Simulation summary

## AlMe2Cl adsorbed on fluorinated monoclinic ZrO2(-111), with 18.0 F per nm², adsorbed without dissociation, 0.75/nm²
r2SCAN+rVV10 results
remark: not checked against measurements; the surface is metastable, as it has a lower form; at best metastable, as a reacted form is lower in r2SCAN+rVV10; a bond of the surface opens
adsorption energy relative to half a free dimethylaluminum chloride molecule, [AlMe2Cl]2: -0.74 eV

## 4H-SiC in P6$_{3}$mc, O-N pair (O$_{\mathrm{C}}$–N$_{\mathrm{C}}$), 4H polytype, charge 0, spin 1/2, on the hexagonal site of C and the quasi-cubic site of C, about Cs symmetry, nucleus: Si with 4 C at 1.87 to 1.90 Å, 3.1 Å from the atom with the most spin, mean of 2 alike
DFT-HSE06 results
remark: this charge is never the stable one; the isotropic part lacks core polarization
isotropic HFCC of ²⁹Si: -38.0 MHz
axial spin-dipolar term b of the ²⁹Si A-tensor (A∥ = a$_{iso}$ + 2b): -0.70 MHz

## the reaction AlH(N(CH3)3)* → Al(N(CH3)3)* + H* on Pt(111)
harmonic transition-state theory on rev-vdW-DF2 results
remark: this method missed its lab check on barriers; a pose with a barely broken bond is lower; the saddle is mainly another motion than the bond's breaking
base-10 logarithm of the forward reaction rate constant in s⁻¹ at 200 °C: 12.4
base-10 logarithm of the forward reaction rate constant in s⁻¹ at 300 °C: 12.5
base-10 logarithm of the forward reaction rate constant in s⁻¹ at 400 °C: 12.5

## hydrogen transfer from adsorbed Ta(NH$_{3}$)F to the N-terminated ε-TaN(10-11) surface to form adsorbed Ta(NH$_{2}$)F
optB88-vdW//rev-vdW-DF2 results
remark: this method puts whole depositions too far uphill
reaction energy for separately adsorbed reactants and products: -1.56 eV

## bare tungsten(110), reaction HfCp(NMe2)3 → Hf(C5H5)(NMe2)2* + NMe2* (HfCp(NMe2)3 = (cyclopentadienyl)tris(dimethylamido)hafnium) at a full inhibitor layer of hexanethiol (bound by HexSH → C6H13S* + ½ H2; 6.1 per nm²), cell footprint 1.48 nm², gas pressure set to 10 Pa
transition-state theory on rev-vdW-DF2//r2SCAN+rVV10 results
remark: not checked against measurements; a structure isn't fully relaxed; a surface atom is drawn up, over an unknown barrier; from a constrained structure, not a true saddle; with estimated vibrations
Arrhenius activation energy of the surface reaction starting from the adsorbed state at 250 °C: 10.39 eV
log k (base 10, k in s⁻¹) for the surface reaction from the adsorbed state at 250 °C: -91.9
log10 of the reactive sticking coefficient at 250 °C: -108.8

## transfer of one hydrogen atom from NH$_{3}$* to the surface, leaving NH$_{2}$*, on Ru(0001) initially covered with 1.3 EtCp groups/nm², cell cross-section 1.59 nm^2
harmonic transition-state theory on optB88-vdW//rev-vdW-DF2 results
remark: the same calculation in rev-vdW-DF2 missed its lab check on clean surfaces' barriers; any barrier to entering the layer is left out
log₁₀ of the reaction probability per gas-surface collision at 300 °C, without blocking by the layer: -4.0

## aqueous-phase [Si(C$_{6}$H$_{6}$O$_{7}$)(OH)$_{3}$]−, trigonal bipyramidal, singlet, ligand bound by 1 alcohol O and 1 carboxyl O, protonated at carboxyl O ×2; ligand, in any protonation state: citrate
ωB97M-V/SMD//B3LYP-D4 with no outer waters results
highest occupied molecular orbital (HOMO) energy: -10.124 eV
E(LUMO) (may correspond to a diffuse state): 0.730 eV
implicit solvation energy: -276.2 kJ/mol
magnitude of the dipole moment with the center of mass as origin: 5.26 D

## alpha-BeO, substitutional Li on the Be site, lowest formation energy configuration for each q
DFT-HSE06 results
remark: not checked against measurements
(0/+1) donor level above the valence band: 0.11 eV
pressure dependence of the (+1/0) level above E$_{V}$, d(E$_{T}$ − E$_{V}$)/dP: -6 meV/GPa
pressure coefficient of E$_{C}$ − ε(+1/0): 56 meV/GPa

## Ta in Im-3m, (110) biaxial tension, equal in-plane strains, zero out-of-plane normal stress
DFT-r2SCAN results
remark: past the first instability in r2SCAN
normal stress σ along the in-plane [001] direction at the highest point of the stress-strain curve (σ > 0 in tension): 8.47 GPa
in-plane normal stress perpendicular to [001] at maximum stress (tension positive): 23.3 GPa
minimum Ta–Ta distance at maximum stress among atoms that are neighbors in the unstrained crystal: 2.74 angstrom
d$_{max}$(Ta–Ta) at peak stress over the neighbour pairs of the undeformed lattice: 3.70 angstrom

## SiO$_{2}$(101) surface (α-cristobalite) bearing 4.9 OH/nm² as single silanols, reaction O-SiH(NMe2)2* + N2O → O-Si(NMe2)2(OH)* + N2 (oxidant's insertion; following O-H* + SiH(NMe2)3 → O-SiH(NMe2)2* + HNMe2; the grafted Si is bonded to one O of the surface), periodic surface cell, 1.63 nm²
transition-state theory on HSE06-D3(BJ)//r2SCAN+rVV10 results
remark: not checked against measurements
log₁₀ of the first-order rate constant for reaction from the adsorbed state, in s⁻¹, at 300 °C: -6.3
log₁₀ of the first-order rate constant for reaction from the adsorbed state, in s⁻¹, at 400 °C: -3.4

## OH- and NH-terminated β-Si$_{3}$N$_{4}$(0001) (6.0 OH/nm², 6.0 NH/nm²), inhibitor layer of (dimethylamino)trimethylsilane (bound by SiMe3(NMe2) + H* → SiC3H9* + C2H7N), grafting density 0.7 molecules/nm², 1.50 nm² simulation cell
r2SCAN+rVV10 results
remark: the slab has a lower form
mean d_Si-O at the adsorbate-surface interface: 1.67 angstrom
mean Q$_{Bader}$ of a molecule's largest adsorbed fragment: 0.88 e
μ$_{cell}$(inhibited) − μ$_{cell}$(uninhibited), positive for the positive end outward: 0.37 e Å

## 4-layer stack of InSe in AbbA BccB AbbA BccB stacking, bottom-up stacking notation, uppercase anions, clamped-ion calculation with symmetric dual-gate doping and 300 K carriers
rev-vdW-DF2 with spin-orbit coupling results
remark: not checked against measurements
carrier density in layer 3 from the bottom normalized to the total of 1×10¹³ electrons/cm²: 0.26
carrier density in layer 4 from the bottom normalized to the total of 1×10¹³ electrons/cm²: 0.23
carrier density in layer 1 from the bottom normalized to the total of 3×10¹³ electrons/cm²: 0.25
carrier density in layer 2 from the bottom normalized to the total of 3×10¹³ electrons/cm²: 0.25
carrier density in layer 3 from the bottom normalized to the total of 3×10¹³ electrons/cm²: 0.24
carrier density in layer 4 from the bottom normalized to the total of 3×10¹³ electrons/cm²: 0.26

## SiMe2(NMe2)2 adsorbed on diamond(100)-(2×1), with one H on each dimer atom, adsorbed without dissociation, 0.99/nm²
r2SCAN+rVV10 results
shortest nonbonded H···H distance between adsorbate and surface: 2.23 angstrom
largest adsorption-induced change in Si-N bond length: 0.021 angstrom

## pair of neutral Br and Pd atoms in vacuum, lowest-lying state found, measured from the free-atom dissociation limit
scalar-relativistic r2SCAN results
remark: not checked against measurements
two-body interaction energy at 0.7 Å separation: 772.3 eV
two-body interaction energy at 0.8 Å separation: 476.5 eV
two-body interaction energy at 0.9 Å separation: 293.9 eV
two-body interaction energy at 1 Å separation: 179.7 eV
two-body interaction energy at 1.1 Å separation: 110.6 eV
two-body interaction energy at 1.2 Å separation: 68.55 eV

## a-In-Ga-O (cation ratio In:Ga = 2:1), In atom (with a share of the trapped electrons; neighbours O at 2.09, 2.25, 2.35, 2.40, 2.42 and 2.46 Å; nearest metal In at 2.90 Å; 6.41 Å from the defect) at interstitial H (charge -1; as a hydroxyl; nearest metals Ga at 2.3 Å, In at 2.6 Å, Ga at 2.7 Å, In at 3.0 Å and Ga at 3.5 Å)
DFT-r2SCAN results
remark: such values missed their lab check, which had only other elements; a learned potential made the glass; it may ionize in a larger cell; metals trap two of the electrons, and in HSE06 such forms are almost never as stable as charge +1; includes a lasting rearrangement of the glass
quadrupole coupling constant C_Q of ¹¹⁵In: -272 MHz
electric field gradient asymmetry parameter: 0.60

## a-InGaZnO (In:Ga:Zn = 4:2:3), O atom (bonded to 2 Ga and 2 Zn; 2.71 Å from the defect) at an O vacancy holding one H (charge -1; as H on metal; the missing O was bonded to 2 In and 2 Zn; nearest metals In at 2.1 Å, Zn at 2.2 Å, Zn at 2.3 Å, In at 2.4 Å and In at 2.8 Å)
DFT-r2SCAN results
remark: such values missed their lab check; a learned potential made the glass; it may ionize in a larger cell; metals trap two of the electrons, and in HSE06 such forms are almost never as stable as charge +1
nuclear quadrupole coupling constant C_Q of ¹⁷O: -3.07 MHz
electric field gradient asymmetry parameter: 0.82

## gaseous HCOF, name: formyl fluoride
binary-encounter-Bethe (BEB) theory on Hartree-Fock orbitals with an ωB97M-V threshold results
remark: not checked against measurements
electron energy at the peak of the ionisation cross section: 108 eV

## B-doped Ge (Fd-3m, 3.12 at.% substitutional B, 1.4×10²¹ cm⁻³), periodically repeated neutral dopants, lattice constants fixed at the undoped r2SCAN values, no SOC, L-point conduction band edge
LAK on r2SCAN geometries results
remark: not checked against measurements
distance of the Fermi level below the top of the valence band when as many holes are added to the undoped host's rigid bands: 0.486 eV
density of states at E$_{F}$ with the host bands unperturbed and E$_{F}$ shifted to give the same hole concentration: 4.9e+21 per eV per cm³

## zinc blende GeSi, substitutional Hf on the Si site, ordered model, charge q = 0
PBEsol (partly with r2SCAN force constants) + T-matrix results
remark: not checked against measurements; from a small supercell, whose images affect the defect strongly; the real, disordered material conducts heat much less well
resonance frequency for phonon scattering: 1.4 THz

## Ca adatom on freestanding h-BN monolayer with one B vacancy and 3 O substituents on its rim, relaxed adsorbed position, 71 atoms per periodic cell of the sheet
HSE06+rVV10 on r2SCAN+rVV10 geometries results
energy of the highest occupied state referenced to the atom-side vacuum level: -3.14 eV
LUMO energy relative to the vacuum level on the atom's side: -1.88 eV

## rutile TiO2 with 1 Si for Ti in 8 formula units, (110) film clamped to the lattice of SnO2, space group P1, the ideal rutile cell's axes a ≤ b
DFT-PBEsol results
remark: the same calculation in r2SCAN+rVV10 missed its lab check; for one orientation of the dopants; the cell is polar, so this may be a frozen ferroelectric's response; r2SCAN+rVV10 missed a lab check of how strain shifts anatase's soft mode; undoped rutile TiO2 comes out much too soft
ω$_{soft}$ (E ∥ a): 76 1/cm
soft phonon frequency for polarization along b: 110 1/cm
ω$_{soft}$ (E ∥ c): 76 1/cm
soft-mode fraction of the ionic dielectric constant along a: 0.20
soft-mode fraction of the ionic dielectric tensor component ε$_{ion}$,bb: 0.13
soft-mode dielectric strength normalised to the sum over all polar phonons (E ∥ c): 0.28

## low-density non-crystalline InGaZnO$_{4}$ (mass density 4.75 g/cm³), O atom (bonded to 1 In and 2 Zn at 1.87 to 2.06 Å), defect-free quenched configuration #4
HSE06 on r2SCAN geometries results
remark: such values missed their lab check; a learned potential made the glass
nuclear quadrupole coupling constant C_Q of ¹⁷O: 5.47 MHz

## the gas-phase dissociation SiCl4⁻ → SiCl3⁻ + Cl
ωB97M-V//ωB97X-D3(BJ) results
remark: not checked against measurements
E$_{diss}$ at 0 K: 2.37 eV

## Ru$_{2}$Al$_{3}$ in I4/mmm, Cl interstitial
RPBE results
remark: not checked against measurements
formation energy relative to the most stable Cl site in the extreme Ru-rich limit, where a native defect has zero formation energy: 2.77 eV
formation energy relative to the most stable Cl site in the extreme Al-rich limit, where a native defect has zero formation energy: 1.90 eV
formation energy relative to the most stable Cl site, at the midpoint of the chemical potential range: 2.08 eV

## Pca2₁ ZrO$_{2}$ with 3.12% Sr on cation sites, compensated by vacancies on 1.56% of O sites, (111) film, -2% biaxial strain, one Zr$_{31}$SrO$_{63}$ SQS
r2SCAN+rVV10 results
remark: not checked against measurements
lattice parameter a: 5.237 angstrom
lattice constant b: 5.030 angstrom
lattice constant c: 5.071 angstrom

## single platinum adatom on the hydrogen-terminated (111) surface of silicon (one hydrogen atom per top-layer atom)
transition-state theory on PBEsol with r2SCAN+rVV10's prefactor results
remark: the same calculation in r2SCAN+rVV10 missed its lab check on barriers; it lies within the top layers, so is no ordinary adatom
hopping rate per path in the easiest direction at 25 °C: 0.0045 s⁻¹
hopping rate per path in the easiest direction at 100 °C: 3.8 s⁻¹
hopping rate per path in the easiest direction at 250 °C: 8200 s⁻¹
hopping rate per path in the easiest direction at 400 °C: 580000 s⁻¹

## Ga-doped wurtzite Al$_{0.75}$Sc$_{0.25}$N with Ga on 16.7% of cation sites, (0001) film, +2% biaxial strain, one Al$_{28}$Sc$_{12}$Ga$_{8}$N$_{48}$ SQS
DFT-PBEsol results
remark: the same calculation in r2SCAN+rVV10 missed its lab check
ε$_{∞}$ perpendicular to c: 5.46
electronic dielectric constant along [0001]: 5.74

## monoclinic HfO$_{2}$ in P2$_{1}$/c, substitutional Ru on the Hf site, charge -1, spin 1/2, about C1 symmetry, nucleus: O with 1 Ru at 2.00 Å and 2 Hf at 2.04 to 2.06 Å, 2.0 Å from the atom with the most spin
PBEsol on HSE06 geometries results
¹⁷O hyperfine coupling (A$_{xx}$ + A$_{yy}$ + A$_{zz}$)/3: -0.73 MHz
¹⁷O dipolar hyperfine coupling T (A∥ = a$_{iso}$ + 2T): -5.51 MHz
¹⁷O quadrupolar coupling constant C$_{Q}$: -3.61 MHz
site spin magnetisation (Voronoi-cell integration): 0.030 electrons

## an isolated pair of neutral Sr and Sn atoms, lowest electronic state found, positive if the Sn end is positive
scalar-relativistic r2SCAN results
electric dipole moment at an internuclear distance of 0.3 Å: -1.75 D
electric dipole moment at an internuclear distance of 0.35 Å: -3.40 D
electric dipole moment at an internuclear distance of 0.4 Å: -0.77 D
electric dipole moment at an internuclear distance of 0.45 Å: 0.21 D
electric dipole moment at an internuclear distance of 0.5 Å: -1.87 D
electric dipole moment at an internuclear distance of 0.6 Å: -3.83 D

## reaction TaCp(CO)3* → Ta(CO)3* + (Cp)* on Si-terminated TaSi2(10-12)
r2SCAN+rVV10//rev-vdW-DF2 results
remark: this method puts whole depositions too far uphill; the surface itself rearranges
reaction energy for separately adsorbed reactants and products: 0.53 eV

## second intermediate in the aqueous cleavage of the Si-Ge bond of Si(GeH3)(OH)2-GeH3 (a cluster model of SiGe) by F⁻, 3 further explicit waters, etchant at 1 mol/L, associative path; at this point: with the bond broken and a new group on the center
B3LYP-D4/C-PCM results
Si–Ge(leaving group) distance: 4.272 angstrom
interatomic distance between Si and F in the new bond: 1.629 angstrom
angle between the newly formed bond and the leaving-group bond: 106 deg

## a-Al$_{2}$O$_{3}$ (7.2 OH/nm²), reaction [C5H7O2]* + AlMe2(OiPr) → Me* + [C5H7O2]AlMe(OiPr)* (AlMe2(OiPr) = isopropoxodimethylaluminium) at a full inhibitor layer of acetylacetone (enol) (bound by Hacac + OH* → C5H7O2* + H2O; 3.6 per nm²), less one molecule per cell,, simulation cell cross-section 1.11 nm²
optB88-vdW//r2SCAN+rVV10 results
remark: not checked against measurements; one patch of a glass that a learned potential made; the slab has a lower form
reaction energy before product desorption, relative to the separated reactants: -1.01 eV